trigonal ScMgCuAsP (P3m1, trigonal) by DFT (r2SCAN) => total magnetic moment per atom 0.0 Bohr magnetons per atom
MgPd2Sn (P4/mmm) by DFT (r2SCAN) => theoretical density 8.68 g/cm3, energy above the convex hull of competing phases 108 meV/atom, crystal binding energy relative to isolated atoms 3.85 eV/atom, total density of states (TDOS) at EF 0.37 per eV per atom
orthorhombic SnClF (stannous chlorofluoride) (Pnma, orthorhombic) by r²SCAN with independent particles and HSE06's gap, where absorption reaches 1 per μm (remark: by direct transitions alone, 0.38 eV above the indirect gap) => optical absorption edge taken at α = 1 μm⁻¹ 4.73 eV
triclinic Ga3Al2SiSb4 (P1, triclinic) by DFT (r2SCAN) => theoretical density 4.69 g/cm3, energy above the convex hull of competing phases 65 meV/atom, crystal binding energy relative to isolated atoms 3.18 eV/atom, total density of states (TDOS) at EF 0.29 per eV per atom
monoclinic Cs2Ge2Se5 (C2/c, monoclinic) by r²SCAN+rVV10 with independent particles and HSE06's gap, where absorption reaches 1 per μm => optical absorption edge taken at α = 1 μm⁻¹ 2.89 eV
orthorhombic BaSrTi2O6 (BST 50/50) (Amm2, orthorhombic) by r²SCAN+rVV10 => mean atomic volume 12 Å^3/atom
orthorhombic K2NiP2 (Cmcm, orthorhombic) by a learned potential, harmonic, on a structure that the potential relaxed and DFT didn't => wavenumber of the lowest-lying q = 0 optical phonon computed with an ML potential (negative for an unstable mode) 86 1/cm, highest Γ-point phonon frequency without LO-TO splitting (machine-learning potential) 492 1/cm, lowest phonon frequency at cell-doubling wavevectors from a machine-learning potential (negative if imaginary) 50 1/cm, largest imaginary phonon frequency from a machine-learning potential (given as negative, 0 if none) 0 1/cm, MLIP maximum phonon frequency 493 1/cm, mean phonon frequency ⟨ω⟩ (MLIP) 181 1/cm
hexagonal NaCuP (P6_3/mmc, hexagonal) by r²SCAN+rVV10 => energy width ΔE of the transparent range above the lowest plasmon resonance 0.30 eV, width of the photon-energy interval showing hyperbolic behaviour 1.40 eV, C* (CIE L*C*h) 54, L* 80, a* (redness/greenness) -2, colour coordinate b* 54